- a shorted capacitor of polar (Pca21) Hf0.5Zr0.5O2 (001) between Si-ended CoSi2(001) electrodes, 8 cation planes thick, ordered alloy, fluorite-type CoSi2 strained to fit the film, abrupt single-domain model, polarization counted from cubic fluorite: r2SCAN+rVV10 (remark: not checked against measurements; the electrode is strained by up to 5.1%) out-of-plane electric field in the film (negative if it opposes the polarization) -0.2 MV/cm
- hydroxylated anatase TiO₂(001) at a terminal OH coverage of 4.7 nm⁻², C atom (bonded to 2 O and C) of intact adsorbed EtCOOH, 0.78 nm⁻² coverage: r2SCAN ΔSCF on r2SCAN+rVV10 geometries (remark: the real surface's full reconstruction is left out; less sure, as electrons probably drifted into a level that the hole pulls down) core-level C 1s binding energy (from the vacuum level of the adsorbate-free surface, calibrated to one measured line) 294.67 eV
- Si-terminated NiSi₂(111) with F at the transition state for inward diffusion, the weakest-bound atom of a 5.9 F atoms/nm² adlayer (3 per cell), others kept on the surface, between its most stable site within 2.58 Å below the surface and that 2.58–5.16 Å deep: rev-vdW-DF2 (remark: a whole plane shifted sideways, so it may depend on the slab's size) largest displacement of a host atom (in the cell, from all its F atoms together) 0.56 Å, strain energy of the host lattice (in the cell, from all its F atoms together) 2.43 eV
- chlorinated m-HfO₂(1̄11), Cl areal density 9.2 × 10¹⁴ cm⁻², reaction Hf* + 4 Cl* + 2 CH3COOH(g) → Hf vacancy + HfCl2(CH3COO)2(g) + 2 HCl(g) at a top Hf atom (originally bonded to 4 O and 3 Cl), in-plane supercell area: 1.31 nm2: HSE06-D3(BJ)//r2SCAN+rVV10 (remark: r2SCAN+rVV10 missed its lab check on which materials etch; includes the strain of a crowded layer; may include a rearrangement of the surface) overall reaction energy per atom removed 1.79 eV
- amorphous SiO₂ surface bearing 4.1 OH per square nanometer, etch step (*O)3SiF + ClF3(g) → (*O)2SiF2 + *OClF2 (ClF3 breaking the Si-O back bond), reacting Si: initial d(Si-F) = 1.59 Å, d(Si-O) = 1.60, 1.61, 1.63 Å, 1.63 Å bond broken, 1.45 nm² supercell: HSE06-D3(BJ)//r2SCAN+rVV10 (remark: not checked against measurements; one patch of a glass that a learned potential made; one site of one small amorphous model; the reference surface relaxed to a lower form; the surface is metastable, as it has a lower form) reaction energy (from the separated reactants to the product, at the best site found) -2.12 eV
- monoclinic zirconium(IV) oxide, defect pair of a calcium substitutional on zirconium and a carbon substitutional on oxygen (Ca_{Zr}–C_{O}), charge -1, spin 1/2, on the O site with 3 Zr at a mean 2.09 Å, about C1 symmetry, nucleus: Zr with 7 O at 2.05 to 2.27 Å, 3.13 Å from the atom with the most spin: HSE06 (remark: the isotropic part lacks core polarization) axial ⁹¹Zr hyperfine coupling b (A∥ = a + 2b) -2.10 MHz
- aqueous-phase reaction between NH₂OH and Si₂H₆ forming SiH₂(ONH₂)(SiH₃) and H₂, in pure water, 1 M undissociated molecules, continuum solvation only: ωB97M-V/SMD//B3LYP-D4 (remark: checked against only a few measurements) Gibbs energy of reaction at 25 °C -39.8 kJ/mol, electronic energy of reaction -39.0 kJ/mol
- non-crystalline In-Ga oxide of metal composition In:Ga = 2:1, O atom (bonded to 2 In and 1 Ga at 1.84 to 2.11 Å), undefected host, quenched structure no. 3: LAK on r2SCAN geometries (remark: such values missed their lab check; a learned potential made the glass; the sign means little, as η is near 1) quadrupole coupling C_Q of ¹⁷O -3.79 MHz
- interstitial H in amorphous In-Ga oxide (In:Ga = 1:2), 180-atom sample no. 7, Fermi level at the conduction band minimum, against ½H2: HSE06 (relaxed in HSE06) (remark: a learned potential made the glass; the activation energy is too high, to judge by measurements) lowest formation energy plus long-range migration barrier (charge +1) 0.41 eV
- Ge dangling bond back-bonded to three Ge atoms near the GeO₂/Ge(001) interface, 0.9 Å into the Ge from interface 1, total charge 0, reaction: among the atoms of Ge• + NH3, a step that breaks Ge-Ge and N-H and forms Ge-H and Ge-N: r2SCAN+rVV10 + transition-state theory with a kT/h prefactor (remark: one path at one site in one model; a more direct path may be much lower; may include a change elsewhere in the stack; more than one step, with one saddle converged; not checked against measurements) log10 of the zero-point-corrected forward rate per second (at 125 °C) -14.3, log10 of the zero-point-corrected forward rate per second (at 400 °C) -2.9
- bare Co(0001) surface, surface Co atom (bonded to 9 Co, and to Cl of the adsorbate; 0.1 Å above the adsorbate-free surface's top heavy atom; one of 4 alike) beside intact adsorbed HfCp2Cl2, 1.19 nm⁻² coverage: r2SCAN+rVV10 shortest bond length Co-Co 2.42 Å, longest bond length Co-Co 2.54 Å, bond length Co-Cl (to the adsorbate) 2.46 Å
- otherwise clean GaP(110) surface, reaction C2H5* → H* + C2H4(g) (β-hydride elimination; the group's β H atom goes to a surface P atom that is bonded to its site) at two bonded surface atoms (Ga-C2H5 and bare P), 1.25 nm² simulation cell: transition-state theory on rev-vdW-DF2//r2SCAN+rVV10 (remark: not checked against measurements) log10 of the rate constant of crossing the barrier in s⁻¹ (400 °C) 5.0, log10 of the rate constant of crossing the barrier in s⁻¹ (550 °C) 6.4, log10 of the rate constant of crossing the barrier in s⁻¹ (700 °C) 7.3
- non-crystalline Ga-Zn oxide of metal composition Ga:Zn = 2:1, O atom (bonded to 2 Ga and 1 Zn; 3.08 Å from the defect) at an O vacancy (charge +2; the missing O was bonded to 2 Ga and 1 Zn; nearest metals Ga at 2.3 Å, Ga at 2.5 Å, Ga at 2.6 Å, Zn at 3.1 Å and Ga at 3.4 Å): r2SCAN (remark: such values missed their lab check; a learned potential made the glass) quadrupole coupling C_Q of ¹⁷O -6.03 MHz, field-gradient asymmetry η 0.70
- 2H-aluminium nitride, defect pair of a hafnium substitutional on aluminum and a hafnium substitutional on aluminum (Hf_{Al}–Hf_{Al}), charge -1, spin 1/2, about Cs symmetry, nucleus: Al with 4 N at 1.83 to 1.91 Å, 3.01 Å from the atom with the most spin: HSE06 (remark: the isotropic part lacks core polarization) isotropic ²⁷Al hyperfine coupling a 9.45 MHz, axial ²⁷Al hyperfine coupling b (A∥ = a + 2b) 1.49 MHz
- amorphous In-Zn oxide (In:Zn = 5:1), In atom (bonded to 4 O; 3.47 Å from the defect) at an O vacancy holding two H (charge 0; as two H on metals; the missing O was bonded to 3 In; nearest metals In at 1.8 Å, In at 2.2 Å, In at 2.3 Å, In at 3.1 Å and In at 3.3 Å): LAK on r2SCAN geometries (remark: such values missed their lab check, which had only other elements; a learned potential made the glass; includes a lasting rearrangement of the glass) quadrupole coupling C_Q of ¹¹⁵In -251 MHz
- h-boron nitride (P6₃/mmc), defect pair of a beryllium substitutional on boron and a boron-on-nitrogen antisite defect (Be_{B}–B_{N}), at the measured lattice, charge 0, spin 1/2, about Cs symmetry, nucleus: N with 3 B at 1.41 to 1.46 Å, 2.66 Å from the atom with the most spin, mean of 2 alike: r2SCAN on HSE06 geometries (remark: the sign means little, as η is near 1) quadrupole coupling eQVzz/h of ¹⁴N -0.57 MHz